Simulation summary

Within WC, Lu4S4TeSe (C2/m) is found to have a highest Γ-point phonon frequency of the simulation cell of 336.9 cm⁻¹.

Within r²SCAN, triclinic Al4S5Te (P1) is found to have a highest Γ-point phonon frequency of the simulation cell of 493.6 cm⁻¹ and an energy relative to the composition-weighted average of Al2Te3 and Al2S3 in their Cc forms of 30.60 meV atom⁻¹.

monoclinic Al3GaO8Ti (Cm) was studied in HSE, where its highest Γ-point phonon frequency of the simulation cell equals 892.7 cm⁻¹ and its energy relative to the composition-weighted average of Ga4TiO8 and Al4TiO8 in their C2/m forms equals 7.418 meV atom⁻¹.

Within r²SCAN+D3(BJ)-ATM, orthorhombic indium orthoarsenate (InAsO4) (C2221) is found to have a highest Γ-point phonon frequency of the simulation cell of 893.4 cm⁻¹.

Within r²SCAN, hexagonal BaCaHSb (P-6m2) is found to have a highest Γ-point phonon frequency of the simulation cell of 789.5 cm⁻¹.

Within SevenNet-0 (machine-learned potential), tetragonal BrCs2IORb2 (I4mm) is found to have a highest Γ-point phonon frequency of the simulation cell of 184.3 cm⁻¹ and an energy relative to the composition-weighted average of Cs2Rb2OBr2 and Cs2Rb2OI2 in their I4/mmm forms of 2.185 meV atom⁻¹.

Within GGA-PBEsol, tetragonal CsLiS2Zn (I-4m2) is found to have a highest Γ-point phonon frequency of the simulation cell of 434.5 cm⁻¹.

Within r²SCAN, orthorhombic Pb2SSe3 (Fmm2) is found to have a highest Γ-point phonon frequency of the simulation cell of 370.2 cm⁻¹.

Within r²SCAN, monoclinic As3Ga4Sb (Cm) is found to have a highest Γ-point phonon frequency of the simulation cell of 256.9 cm⁻¹ and an energy relative to the composition-weighted average of GaAs and GaSb in their P63mc forms of 29.75 meV atom⁻¹.

zinc-blende lead monosulfide was studied in WC, where its highest Γ-point phonon frequency of the simulation cell equals 224.2 cm⁻¹.

Al2HfN2 (C2/m) was studied in r²SCAN+D3(BJ) (remark: doubtful: the k-mesh, or the interpolation on it, may be too coarse), where its highest Γ-point phonon frequency of the simulation cell equals 641.7 cm⁻¹.

Within HSE06+D3, B4Se4Cl3F (Amm2) is found to have a highest Γ-point phonon frequency of the simulation cell of 1329 cm⁻¹ and an energy relative to the composition-weighted average of BSeF and BSeCl in their Amm2 forms of -2.665 meV atom⁻¹.

Within MACE-MPA-0+D3(BJ) (machine-learned potential), YBr3 (C2/m) is found to have a highest Γ-point phonon frequency of the simulation cell of 217.5 cm⁻¹.

Within PBE0, triclinic GeS2Se2Si (P1) is found to have a highest Γ-point phonon frequency of the simulation cell of 538.3 cm⁻¹ and an energy relative to the composition-weighted average of GeSSe and SiSSe in their Cc forms of -4.010 meV atom⁻¹.

Within DFT-LDA, orthorhombic Al3GaN4 (Amm2) is found to have a highest Γ-point phonon frequency of the simulation cell of 801.3 cm⁻¹ and an energy relative to the composition-weighted average of GaN and AlN in their P42/mnm forms of 5.255 meV atom⁻¹.

Within MACE-MPA-0 (machine-learned potential), Co2HfGa (P4/mmm) is found to have a highest Γ-point phonon frequency of the simulation cell of 187.9 cm⁻¹.